Relaxed structures from a DFT study of these cases:
- O on N's site with added H near the interface of Al2O3 on GaN(0001)
- O on N's site near the interface of Al2O3 on GaN(0001)

They can include metastable forms and reference structures, such as a clean host or a free molecule. Learned potentials proposed many of the starting structures, and made any amorphous part.

A periodic cell (Al52Ga75H5N74O80, charge +2), relaxed in HSE06:
286
Lattice="11.4785 0 0 -0.4415 11.47 0 -0.3313 -0.3754 23.6772" pbc="T T T"
N 7.821 5.474 0.017
N 0.807 10.111 0.013
N 8.734 2.46 0.111
N 2.527 3.994 0.06
N 10.964 4.749 0.058
N 6.923 8.55 0.134
N 6.531 0.168 0.231
N 0.34 1.674 0.182
N 4.75 6.256 0.17
N 1.714 7.033 0.22
N 3.89 9.356 0.178
N 9.146 10.923 0.245
N 10.039 7.825 0.417
Ga 5.151 1.48 0.662
Ga 2.16 2.189 0.682
Ga 10.48 2.984 0.744
Ga 7.33 3.716 0.662
Ga 4.306 4.457 0.735
Ga 9.545 5.861 0.701
Ga 0.454 8.382 0.725
Ga 2.556 10.64 0.728
Ga 8.285 0.745 0.84
Ga 1.219 5.215 0.756
Ga 6.548 6.742 0.759
Ga 3.504 7.565 0.805
Ga 8.583 9.182 0.804
Ga 5.64 9.834 0.817
Ga 10.959 11.337 0.777
Ga 10.043 7.782 2.571
N 5.182 1.434 2.659
N 2.109 2.198 2.663
N 10.504 2.964 2.707
N 7.391 3.721 2.67
N 4.302 4.485 2.707
N 1.219 5.259 2.731
N 9.598 5.952 2.679
N 6.532 6.783 2.725
N 0.388 8.327 2.71
N 2.536 10.617 2.701
N 10.95 11.361 2.727
N 8.289 0.682 2.771
N 3.433 7.557 2.765
N 8.699 9.106 2.751
N 5.646 9.846 2.759
Ga 3.432 0.936 3.333
Ga 0.354 1.691 3.346
Ga 5.636 3.205 3.324
Ga 2.552 3.964 3.343
Ga 4.767 6.257 3.345
Ga 1.674 7.027 3.297
Ga 6.506 0.182 3.361
Ga 8.724 2.478 3.359
Ga 10.939 4.732 3.371
Ga 7.828 5.487 3.351
Ga 6.951 8.558 3.4
Ga 3.868 9.363 3.362
Ga 0.793 10.117 3.385
Ga 9.181 10.883 3.395
H 10.084 7.844 4.557
N 6.518 0.177 5.311
N 3.423 0.935 5.295
N 0.35 1.684 5.307
N 8.741 2.468 5.317
N 5.639 3.222 5.286
N 2.536 3.995 5.307
N 10.942 4.757 5.327
N 7.853 5.513 5.303
N 4.752 6.284 5.302
O 1.655 7.046 5.328
N 6.971 8.582 5.342
N 3.855 9.35 5.315
N 0.792 10.087 5.332
N 9.187 10.87 5.341
N 10.075 7.801 5.56
Ga 5.188 1.445 5.949
Ga 4.319 4.488 5.933
Ga 11.387 -0.083 6.001
Ga 8.286 0.683 5.964
Ga 2.105 2.191 5.976
Ga 10.504 2.943 5.98
Ga 7.401 3.726 5.953
Ga 1.203 5.177 6.021
Ga 9.589 5.962 6.023
Ga 6.54 6.789 5.959
Ga 3.515 7.584 5.976
Ga 8.698 9.132 6.039
Ga 5.638 9.874 5.963
Ga 2.551 10.64 5.982
Ga 0.353 8.389 6.08
N -0.072 -0.104 7.948
N 8.297 0.665 7.911
N 5.175 1.446 7.889
N 2.096 2.2 7.929
N 10.523 2.95 7.932
N 7.415 3.737 7.896
N 4.314 4.508 7.867
N 1.217 5.265 7.949
N 9.605 6.008 7.945
N 6.542 6.81 7.894
N 3.419 7.566 7.888
N 5.631 9.874 7.902
N 2.53 10.626 7.92
N 0.364 8.306 7.975
N 8.76 9.093 7.96
Ga 8.738 2.45 8.547
Ga 5.637 3.226 8.509
Ga 4.775 6.289 8.502
Ga 6.969 8.612 8.544
Ga 6.513 0.201 8.56
Ga 3.426 0.931 8.59
Ga 0.35 1.665 8.639
Ga 2.579 3.97 8.554
Ga 10.901 4.736 8.608
Ga 7.833 5.518 8.584
Ga 1.687 7.046 8.612
Ga 10.058 7.78 8.619
Ga 3.863 9.369 8.55
Ga 9.196 10.886 8.608
Ga 0.798 10.096 8.651
N 5.633 3.252 10.427
N 4.785 6.32 10.414
N 6.489 0.25 10.499
N 3.399 0.922 10.535
N 8.745 2.456 10.475
N 2.603 3.977 10.501
N 7.813 5.531 10.533
N 6.988 8.666 10.463
N 3.853 9.375 10.477
N 9.222 10.889 10.543
N 0.345 1.634 10.624
N 10.881 4.741 10.562
N 1.705 7.025 10.569
N 10.072 7.752 10.553
N 0.803 10.018 10.595
Ga 1.228 5.211 11.024
Ga 7.393 3.713 11.06
Ga 4.383 4.553 11.077
Ga 6.514 6.869 11.095
Ga 3.5 7.59 11.097
Ga 8.774 9.112 11.115
Ga 5.632 9.928 11.072
Ga 8.279 0.676 11.182
Ga 5.146 1.52 11.17
Ga 2.124 2.21 11.203
Ga 10.476 2.924 11.16
Ga 2.542 10.612 11.226
Ga 9.536 6.018 11.293
Ga 0.341 8.234 11.274
Ga -0.506 11.273 11.325
H 8.309 0.635 12.72
O 1.094 5.032 12.843
O 6.603 7.396 12.85
O 4.782 1.941 12.938
O 7.319 3.357 12.874
O 4.788 4.778 12.913
O 3.916 7.52 12.885
O 9.092 8.968 12.936
O 5.334 10.014 12.879
O 1.839 2.458 13.031
O 10.398 3.008 13.088
O 9.045 6.137 13.142
O -0.236 10.72 13.115
O 2.56 10.826 13.1
O 0.233 7.848 13.162
Al 5.608 3.299 13.749
Al 8.161 7.68 13.684
Al 0.52 3.589 13.793
Al 5.316 8.407 13.815
Al 8.724 2.909 13.902
Al 4.069 6.08 13.906
Al 0.855 6.385 13.949
Al 4.166 10.915 13.95
Al 10.584 9.215 14.089
Al 1.144 11.114 14.345
Al 2.86 2.383 14.502
O 2.465 6.191 14.73
O 8.672 1.335 14.759
O -0.27 5.245 14.842
Al 9.356 5.74 14.92
O 6.98 8.633 14.86
O 5.551 0.488 15.008
O 4.131 3.577 14.991
O 4.278 9.441 14.977
O 5.095 6.872 15.073
O 9.629 7.625 15.114
O 3.074 0.73 15.204
O 0.454 0.762 15.237
O 6.671 2.985 15.221
O 8.969 4.038 15.187
O 0.705 9.575 15.233
O 9.459 10.269 15.233
O 1.38 3.136 15.338
Al 10.173 0.528 15.389
Al 7.039 1.182 15.589
O 7.55 5.966 15.7
Al 7.975 9.657 15.938
Al 6.51 7.342 16.136
Al 7.457 4.239 16.288
Al 4.517 0.853 16.494
Al 2.489 6.527 16.462
Al 0.652 2.033 16.647
Al -0.094 5.165 16.636
O 7.258 11.102 16.556
Al 4.326 3.959 16.718
Al 4.106 9.189 16.665
O 10.344 1.569 16.809
O 0.774 6.676 16.767
O 2.658 8.226 16.848
Al 0.96 8.936 16.863
O 9.779 5.836 16.998
Al 9.587 7.612 17.027
O 7.964 8.308 17.103
O 6.158 1.454 17.203
O 3.81 2.366 17.281
O 5.901 4.525 17.36
O 3.194 5.215 17.402
O 5.346 8.074 17.364
O 10.739 8.887 17.44
O 0.125 3.679 17.529
O 3.998 10.773 17.472
O 8.495 3.848 17.785
Al 9.496 2.458 18.031
Al 7.127 0.356 18.068
O 1.511 1.441 18.157
O 1.526 9.812 18.45
O 8.491 1.157 18.743
Al 9.061 5.366 18.722
Al 3.284 2.313 18.964
O 9.679 7.195 19.035
Al 5.061 7.68 19.065
Al 10.287 9.339 19.096
Al 1.542 -0.036 19.169
Al 5.872 4.636 19.179
O 5.914 10.781 19.254
O -0.629 11.051 19.276
Al 0.327 3.465 19.368
O 2.157 3.684 19.398
Al 2.904 5.338 19.365
O 4.625 6.013 19.413
O 1.618 6.648 19.437
O 3.739 8.814 19.448
O 8.708 10.12 19.444
Al 4.097 10.651 19.361
O 10.538 2.227 19.468
O 3.388 0.589 19.597
O 10.673 4.942 19.58
Al 1.926 8.45 19.639
Al 9.871 0.524 19.678
O 4.812 3.261 19.668
O 7.51 5.213 19.712
Al -0.236 6.689 19.869
Al 7.116 9.674 19.866
O 6.49 8.085 19.951
O 0.083 8.529 20.104
O 1.575 -0.292 21.119
O 0.538 3.575 21.304
O 3.016 5.162 21.309
O 3.974 10.62 21.33
O 9.331 0.651 21.408
O 6.721 2.076 21.357
O 3.411 2.275 21.549
Al 5.23 2.932 21.528
O 5.781 4.765 21.534
O 2.023 8.632 21.467
O 8.932 3.856 21.581
Al 7.574 5.121 21.622
O 10.781 6.348 21.624
O 7.227 9.751 21.642
Al 3.158 0.45 21.651
O 4.815 7.632 21.747
Al 0.471 9.591 21.734
Al 2.237 3.633 21.823
Al 10.599 4.509 21.805
O 8.017 6.915 21.773
O 10.021 9.239 21.82
Al 8.334 2.136 21.896
Al 6.612 8.061 21.867
Al 4.463 5.889 21.974
Al 3.651 8.996 21.984
Al 8.759 10.484 22.091
Al 9.611 7.524 22.211
H -0.011 1.284 22.84
H 6.235 -0.239 22.889
H 1.415 6.665 22.878
N 3.09 0.511 23.643
N 5.248 2.855 23.654

A periodic cell (Al52Ga75H5N74O80, charge +1, net moment 1 μB), relaxed in HSE06:
286
Lattice="11.4785 0 0 -0.4415 11.47 0 -0.3313 -0.3754 23.6772" pbc="T T T"
N 7.858 5.498 0.041
N 0.792 10.089 0.04
N 8.738 2.458 0.111
N 2.524 4.005 0.074
N 10.952 4.785 0.118
N 6.537 0.174 0.231
N 0.336 1.688 0.191
N 4.747 6.267 0.169
N 6.96 8.556 0.151
N 3.903 9.367 0.184
N 1.683 7.064 0.265
N 10.042 7.834 0.293
N 9.154 10.892 0.277
Ga 5.158 1.485 0.665
Ga 2.158 2.195 0.692
Ga 7.352 3.738 0.664
Ga 4.31 4.468 0.74
Ga 2.544 10.631 0.732
Ga 8.298 0.733 0.842
Ga 10.472 3.007 0.756
Ga 1.222 5.237 0.782
Ga 9.572 6.003 0.787
Ga 6.556 6.752 0.761
Ga 3.489 7.578 0.802
Ga 0.336 8.364 0.82
Ga 5.668 9.832 0.816
Ga 10.963 11.339 0.79
Ga 8.68 9.09 0.871
N 5.183 1.444 2.662
N 2.111 2.207 2.671
N 10.501 2.969 2.712
N 7.394 3.73 2.671
N 4.304 4.492 2.71
N 1.227 5.267 2.747
N 9.61 6.015 2.743
N 6.53 6.789 2.728
N 2.538 10.626 2.705
N 10.954 11.373 2.738
N 8.287 0.693 2.773
N 3.442 7.568 2.758
N 0.354 8.33 2.775
N 8.72 9.096 2.798
N 5.647 9.858 2.757
Ga 3.432 0.941 3.333
Ga 0.353 1.698 3.349
Ga 5.64 3.215 3.323
Ga 2.552 3.974 3.35
Ga 7.838 5.497 3.348
Ga 4.77 6.268 3.342
Ga 1.68 7.048 3.29
Ga 6.508 0.19 3.358
Ga 8.724 2.485 3.359
Ga 10.931 4.744 3.361
Ga 10.044 7.803 3.364
Ga 6.954 8.571 3.393
Ga 3.871 9.371 3.356
Ga 0.797 10.12 3.392
Ga 9.177 10.887 3.389
N 6.515 0.183 5.31
N 3.421 0.939 5.298
N 0.351 1.688 5.312
N 8.736 2.469 5.319
N 5.639 3.226 5.288
N 2.533 4.002 5.317
N 10.936 4.734 5.313
N 7.848 5.515 5.305
N 4.753 6.287 5.302
O 1.705 7.054 5.296
N 10.051 7.812 5.314
N 6.96 8.586 5.339
N 3.859 9.359 5.313
N 0.79 10.088 5.342
N 9.186 10.882 5.34
Ga 5.187 1.449 5.945
Ga 7.404 3.735 5.947
Ga 4.318 4.495 5.929
Ga 6.539 6.793 5.947
Ga 11.388 -0.082 5.991
Ga 8.286 0.681 5.958
Ga 2.103 2.197 5.974
Ga 10.5 2.945 5.973
Ga 1.192 5.195 6.011
Ga 9.606 6.02 5.96
Ga 3.511 7.591 5.961
Ga 0.283 8.359 6.008
Ga 8.731 9.1 5.968
Ga 5.64 9.878 5.954
Ga 2.545 10.637 5.977
H -0.011 6.551 6.847
N -0.072 -0.094 7.944
N 8.295 0.667 7.908
N 5.176 1.45 7.889
N 2.098 2.199 7.931
N 10.521 2.952 7.932
N 7.415 3.738 7.894
N 4.317 4.509 7.867
N 9.598 6.017 7.922
N 6.536 6.813 7.888
N 3.416 7.569 7.882
N 8.767 9.089 7.916
N 5.63 9.878 7.897
N 2.536 10.631 7.92
N 1.233 5.251 7.972
N 0.356 8.326 7.951
Ga 8.737 2.45 8.538
Ga 5.641 3.23 8.504
Ga 4.771 6.294 8.493
Ga 6.977 8.616 8.515
Ga 3.865 9.369 8.542
Ga 6.513 0.202 8.553
Ga 3.429 0.933 8.586
Ga 0.35 1.671 8.633
Ga 2.593 3.96 8.56
Ga 10.893 4.739 8.596
Ga 7.83 5.522 8.563
Ga 1.684 7.058 8.599
Ga 10.053 7.789 8.6
Ga 0.798 10.108 8.63
Ga 9.195 10.88 8.578
N 5.634 3.257 10.424
N 4.782 6.322 10.408
N 6.991 8.669 10.442
N 6.489 0.249 10.495
N 3.4 0.926 10.536
N 8.744 2.458 10.47
N 2.604 3.976 10.509
N 7.813 5.534 10.519
N 10.072 7.754 10.541
N 3.854 9.374 10.474
N 9.222 10.886 10.521
N 0.347 1.637 10.624
N 10.878 4.744 10.556
N 1.701 7.029 10.561
N 0.806 10.02 10.582
Ga 1.226 5.214 11.014
Ga 7.394 3.718 11.052
Ga 4.384 4.556 11.078
Ga 6.514 6.874 11.073
Ga 3.496 7.589 11.092
Ga 8.774 9.113 11.098
Ga 5.634 9.924 11.062
Ga 8.283 0.674 11.166
Ga 5.151 1.523 11.165
Ga 2.125 2.212 11.212
Ga 10.475 2.927 11.151
Ga 2.543 10.615 11.215
Ga 9.533 6.022 11.28
Ga 0.34 8.238 11.264
Ga -0.509 11.272 11.304
H 8.324 0.634 12.705
O 1.096 5.035 12.839
O 6.596 7.399 12.83
O 4.799 1.94 12.931
O 7.317 3.369 12.869
O 4.771 4.779 12.918
O 3.895 7.511 12.884
O 9.086 8.965 12.92
O 5.33 10 12.872
O 1.837 2.463 13.044
O 10.393 3.009 13.079
O 9.038 6.139 13.133
O -0.239 10.712 13.095
O 2.56 10.835 13.093
O 0.232 7.852 13.161
Al 5.602 3.303 13.746
Al 8.152 7.679 13.669
Al 0.507 3.595 13.794
Al 5.306 8.391 13.809
Al 8.719 2.906 13.89
Al 4.041 6.076 13.916
Al 0.842 6.381 13.948
Al 4.166 10.897 13.942
Al 10.577 9.209 14.076
Al 1.134 11.135 14.318
Al 2.836 2.399 14.531
O 8.658 1.332 14.748
O -0.286 5.234 14.828
O 2.44 6.199 14.753
O 6.975 8.628 14.85
Al 9.34 5.741 14.916
O 5.535 0.477 15.006
O 4.122 3.583 14.997
O 4.262 9.426 14.973
O 5.093 6.87 15.056
O 9.642 7.628 15.101
O 3.048 0.743 15.214
O 0.425 0.779 15.19
O 6.661 2.979 15.218
O 8.971 4.027 15.179
O 0.707 9.616 15.232
O 9.449 10.254 15.215
Al 10.15 0.51 15.373
O 1.355 3.143 15.355
Al 7.027 1.174 15.585
O 7.532 5.95 15.663
Al 7.97 9.645 15.936
Al 6.508 7.331 16.124
Al 7.461 4.228 16.286
Al 4.505 0.842 16.496
Al 2.434 6.498 16.5
O 7.26 11.097 16.549
Al 0.627 1.988 16.642
Al -0.149 5.084 16.631
Al 4.341 3.956 16.726
Al 4.077 9.164 16.661
O 10.329 1.473 16.832
O 2.599 8.22 16.842
O 0.75 6.532 16.861
Al 0.972 9.07 16.884
O 9.738 5.828 16.962
Al 9.613 7.611 17.023
O 7.97 8.283 17.08
O 6.151 1.438 17.198
O 3.813 2.363 17.283
O 5.917 4.519 17.365
O 3.223 5.212 17.411
O 5.33 8.058 17.351
O 10.761 8.899 17.437
O 0.02 3.581 17.513
O 3.98 10.757 17.461
O 8.504 3.827 17.771
Al 9.543 2.458 18.029
Al 7.142 0.361 18.068
O 1.507 1.408 18.134
O 1.545 9.847 18.469
Al 9.06 5.36 18.7
O 8.491 1.178 18.751
Al 3.285 2.319 18.966
O 9.692 7.214 19.003
Al 5.066 7.683 19.064
Al 10.274 9.315 19.113
Al 1.531 -0.024 19.202
Al 5.885 4.639 19.19
O 5.905 10.794 19.248
O -0.634 11.03 19.307
Al 0.307 3.471 19.381
O 2.134 3.681 19.369
Al 2.924 5.324 19.373
O 4.643 6.016 19.42
O 3.74 8.816 19.432
O 8.685 10.122 19.378
Al 4.088 10.654 19.356
O 10.551 2.206 19.496
O 10.698 4.958 19.468
O 1.662 6.645 19.452
O 3.388 0.601 19.602
Al 1.934 8.448 19.649
Al 9.858 0.507 19.681
O 4.8 3.278 19.671
O 7.528 5.203 19.706
Al -0.206 6.669 19.82
O 6.487 8.102 19.945
Al 7.11 9.691 19.871
O 0.104 8.506 20.084
O 1.577 -0.285 21.137
O 0.53 3.62 21.313
O 3.04 5.143 21.305
O 3.973 10.624 21.325
O 9.316 0.635 21.413
O 6.726 2.098 21.351
Al 5.233 2.947 21.545
O 5.799 4.774 21.538
O 2.031 8.647 21.472
O 3.403 2.285 21.554
O 8.955 3.86 21.588
Al 7.595 5.13 21.642
O 10.78 6.323 21.564
O 7.237 9.758 21.641
Al 3.16 0.456 21.667
O 8.015 6.92 21.731
Al 2.233 3.643 21.849
O 4.824 7.643 21.75
O 10.027 9.263 21.753
Al 0.471 9.592 21.759
Al 8.34 2.137 21.898
Al 10.602 4.521 21.901
Al 6.626 8.069 21.885
Al 4.475 5.897 21.978
Al 3.658 9.005 21.998
Al 9.622 7.528 22.14
Al 8.762 10.479 22.132
H -0.015 1.29 22.849
H 6.242 -0.231 22.889
H 1.347 6.718 22.924
N 3.09 0.513 23.651
N 5.257 2.867 23.655

A periodic cell (Al52Ga75H5N74O80, charge +1, net moment 1 μB), relaxed in HSE06:
286
Lattice="11.4785 0 0 -0.4415 11.47 0 -0.3313 -0.3754 23.6772" pbc="T T T"
N 7.866 5.506 0.043
N 0.794 10.112 0.022
N 8.744 2.47 0.112
N 2.527 4.018 0.081
N 10.959 4.799 0.123
N 6.964 8.564 0.147
N 6.543 0.19 0.226
N 0.338 1.705 0.189
N 4.758 6.271 0.155
N 3.912 9.388 0.167
N 1.688 7.08 0.266
N 10.038 7.842 0.279
N 9.156 10.899 0.274
Ga 5.162 1.497 0.665
Ga 2.16 2.205 0.695
Ga 7.356 3.747 0.667
Ga 4.314 4.479 0.742
Ga 2.548 10.642 0.722
Ga 8.304 0.743 0.84
Ga 10.476 3.022 0.764
Ga 1.225 5.247 0.79
Ga 9.579 6.013 0.793
Ga 6.563 6.759 0.759
Ga 3.511 7.597 0.769
Ga 0.325 8.391 0.787
Ga 5.677 9.847 0.806
Ga 10.963 11.358 0.782
Ga 8.684 9.097 0.87
N 5.188 1.456 2.661
N 2.11 2.218 2.672
N 10.507 2.991 2.719
N 7.397 3.74 2.675
N 4.302 4.502 2.715
N 6.537 6.796 2.727
N 3.476 7.594 2.716
N 0.338 8.375 2.731
N 5.663 9.874 2.747
N 2.544 10.636 2.696
N 10.95 11.397 2.728
N 8.295 0.704 2.768
N 1.236 5.3 2.769
N 9.622 6.025 2.753
N 8.727 9.102 2.8
Ga 1.694 7.118 3.171
Ga 3.437 0.951 3.331
Ga 5.642 3.228 3.329
Ga 4.773 6.279 3.334
Ga 3.89 9.393 3.346
Ga 6.516 0.204 3.355
Ga 0.351 1.714 3.354
Ga 8.727 2.495 3.361
Ga 2.552 3.982 3.367
Ga 10.941 4.758 3.394
Ga 7.846 5.506 3.353
Ga 10.056 7.813 3.366
Ga 6.96 8.579 3.389
Ga 0.796 10.151 3.381
Ga 9.18 10.896 3.387
O 1.796 7.563 5.128
N 6.527 0.2 5.306
N 3.441 0.922 5.293
N 0.339 1.704 5.318
N 8.717 2.457 5.319
N 5.638 3.236 5.294
N 2.55 3.908 5.327
N 10.896 4.694 5.349
N 7.857 5.518 5.31
N 4.746 6.289 5.297
N 10.082 7.8 5.327
N 6.968 8.584 5.337
N 3.917 9.411 5.304
N 0.779 10.177 5.332
N 9.183 10.877 5.341
H 1.566 6.606 5.52
Ga 5.192 1.455 5.947
Ga 4.301 4.491 5.939
Ga 6.546 6.787 5.945
Ga 11.371 -0.049 5.998
Ga 8.284 0.677 5.962
Ga 2.112 2.136 5.986
Ga 10.463 2.918 5.993
Ga 7.402 3.737 5.952
Ga 9.618 6.012 5.98
Ga 3.608 7.664 5.974
Ga 0.244 8.488 6.018
Ga 8.735 9.091 5.968
Ga 5.673 9.904 5.957
Ga 2.559 10.638 5.974
Ga 1.151 4.965 6.128
N 8.29 0.651 7.913
N 5.174 1.439 7.893
N 2.094 2.168 7.945
N 7.413 3.728 7.9
N 4.303 4.495 7.877
N 9.607 6.003 7.924
N 6.532 6.801 7.886
N 3.416 7.557 7.876
N 0.353 8.294 7.921
N 8.768 9.073 7.915
N 5.632 9.868 7.901
N 2.534 10.611 7.918
N -0.075 -0.112 7.951
N 10.507 2.924 7.951
N 1.195 5.178 8.052
Ga 5.636 3.221 8.508
Ga 4.767 6.277 8.496
Ga 6.977 8.603 8.516
Ga 3.864 9.357 8.549
Ga 6.51 0.191 8.56
Ga 3.428 0.911 8.596
Ga 8.725 2.431 8.553
Ga 2.589 3.926 8.597
Ga 10.863 4.711 8.634
Ga 7.834 5.515 8.564
Ga 1.668 7.013 8.561
Ga 10.059 7.768 8.593
Ga 0.797 10.077 8.627
Ga 9.191 10.864 8.582
Ga 0.345 1.651 8.651
N 5.632 3.244 10.429
N 4.778 6.306 10.41
N 6.989 8.655 10.442
N 6.485 0.234 10.5
N 3.399 0.909 10.545
N 8.736 2.439 10.483
N 2.607 3.952 10.539
N 7.809 5.524 10.52
N 1.694 7.009 10.539
N 10.071 7.739 10.536
N 3.851 9.358 10.478
N 9.218 10.871 10.523
N 0.345 1.621 10.64
N 10.86 4.725 10.587
N 0.804 10.001 10.579
Ga 1.22 5.197 11.012
Ga 7.391 3.707 11.057
Ga 4.383 4.542 11.089
Ga 6.508 6.862 11.075
Ga 3.485 7.57 11.087
Ga 8.773 9.097 11.094
Ga 5.631 9.909 11.065
Ga 8.277 0.655 11.176
Ga 5.151 1.51 11.17
Ga 2.125 2.191 11.233
Ga 10.467 2.906 11.169
Ga 2.54 10.598 11.219
Ga 9.525 6.011 11.291
Ga 0.34 8.218 11.256
Ga -0.512 11.254 11.303
H 8.315 0.603 12.714
O 1.099 5.026 12.842
O 6.586 7.393 12.83
O 4.803 1.934 12.934
O 7.316 3.365 12.875
O 4.774 4.774 12.925
O 3.881 7.496 12.883
O 9.082 8.954 12.918
O 5.322 9.989 12.874
O 1.831 2.45 13.063
O 10.389 2.997 13.094
O 9.026 6.134 13.139
O -0.243 10.701 13.093
O 2.555 10.833 13.096
O 0.232 7.844 13.157
Al 5.6 3.298 13.749
Al 8.141 7.675 13.669
Al 0.502 3.591 13.801
Al 5.294 8.379 13.809
Al 8.715 2.904 13.9
Al 4.032 6.066 13.922
Al 0.84 6.374 13.946
Al 4.163 10.89 13.943
Al 10.572 9.2 14.073
Al 1.129 11.136 14.313
Al 2.826 2.4 14.553
O 8.652 1.328 14.75
O -0.292 5.233 14.827
O 2.432 6.196 14.763
Al 9.335 5.741 14.92
O 6.969 8.623 14.85
O 5.53 0.47 15.008
O 4.116 3.586 15.001
O 4.251 9.418 14.974
O 5.088 6.866 15.056
O 9.646 7.626 15.102
O 3.04 0.743 15.224
O 0.416 0.781 15.181
O 6.658 2.977 15.224
O 8.973 4.024 15.188
O 0.706 9.62 15.232
O 9.443 10.247 15.211
Al 10.142 0.502 15.372
O 1.343 3.148 15.372
Al 7.022 1.169 15.587
O 7.528 5.947 15.661
Al 7.965 9.641 15.937
Al 6.503 7.326 16.124
Al 7.462 4.225 16.293
Al 4.501 0.839 16.498
Al 2.421 6.49 16.512
Al 0.616 1.973 16.643
Al -0.163 5.064 16.631
O 7.259 11.095 16.551
Al 4.346 3.959 16.73
Al 4.068 9.157 16.663
O 10.325 1.444 16.842
O 2.583 8.216 16.849
O 0.747 6.492 16.895
Al 0.973 9.096 16.889
O 9.73 5.828 16.962
Al 9.616 7.611 17.023
O 7.969 8.278 17.08
O 6.147 1.435 17.199
O 3.814 2.365 17.283
O 5.92 4.522 17.37
O 3.234 5.215 17.418
O 5.324 8.054 17.351
O 10.766 8.9 17.438
O -0.024 3.558 17.516
O 3.975 10.753 17.46
O 8.504 3.825 17.776
Al 9.563 2.466 18.027
Al 7.15 0.368 18.07
O 1.504 1.407 18.128
O 1.55 9.86 18.472
Al 9.061 5.361 18.699
O 8.494 1.19 18.753
Al 3.288 2.327 18.966
O 9.696 7.219 19.003
Al 5.067 7.687 19.066
Al 10.271 9.315 19.115
Al 1.528 -0.015 19.206
Al 5.889 4.643 19.195
O 5.906 10.801 19.246
O -0.634 11.028 19.313
Al 0.305 3.471 19.388
O 2.129 3.684 19.359
Al 2.926 5.326 19.373
O 4.646 6.02 19.43
O 3.743 8.822 19.434
O 8.682 10.127 19.37
Al 4.089 10.664 19.353
O 10.556 2.203 19.508
O 10.702 4.961 19.466
O 1.671 6.651 19.459
O 3.39 0.613 19.599
Al 1.937 8.454 19.646
Al 9.857 0.509 19.679
O 4.799 3.284 19.672
O 7.532 5.207 19.706
Al -0.198 6.672 19.813
O 6.49 8.108 19.941
Al 7.109 9.697 19.867
O 0.109 8.51 20.08
O 1.58 -0.269 21.133
O 0.535 3.627 21.318
O 3.042 5.145 21.304
O 3.978 10.639 21.317
O 9.315 0.639 21.413
O 6.73 2.105 21.355
Al 5.236 2.953 21.548
O 5.807 4.777 21.533
O 2.034 8.662 21.467
O 3.406 2.295 21.557
O 8.962 3.867 21.59
Al 7.601 5.134 21.642
O 10.784 6.329 21.56
O 7.237 9.764 21.637
Al 3.164 0.468 21.664
O 8.014 6.924 21.724
O 4.827 7.651 21.745
O 10.025 9.269 21.741
Al 0.472 9.606 21.747
Al 8.345 2.144 21.898
Al 2.235 3.651 21.858
Al 10.607 4.53 21.905
Al 6.628 8.075 21.882
Al 4.482 5.902 21.963
Al 3.664 9.019 21.982
Al 9.62 7.533 22.126
Al 8.762 10.483 22.129
H -0.015 1.314 22.847
H 6.246 -0.211 22.884
H 1.346 6.717 22.924
N 3.094 0.527 23.649
N 5.26 2.878 23.657
